{"formula": "m-hafnium oxide", "case": "pair made of a H interstitial and a N interstitial (H(i)–N(i)), total spin moment of 1 μB in the +1 charge state and 0 μB in the 0 charge state, with a metastable structure in the +1 charge state", "xc": "DD-r2SCAN", "remark": "one charge is never the lowest (negative U); the host also self-traps holes; such barriers missed their lab check, and real ones can be far lower", "Marcus barrier height for hole trapping at the defect with charge 0 [eV]": 0.00}
{"formula": "Si (silicon)", "case": "substitutional Sc dopant (ScSi), total spin moment of 0 μB in the +1 charge state and 1 μB in the 0 charge state, with a metastable structure in the +1 charge state", "xc": "DD-r2SCAN", "remark": "one charge would lose its carrier to a band; other motions may carry the capture; the carrier changes its orbital on the way; from an extrapolated curve; such barriers missed their lab check, and real ones can be far lower", "electron capture barrier from Marcus theory (initial charge state +1) [eV]": 0.99}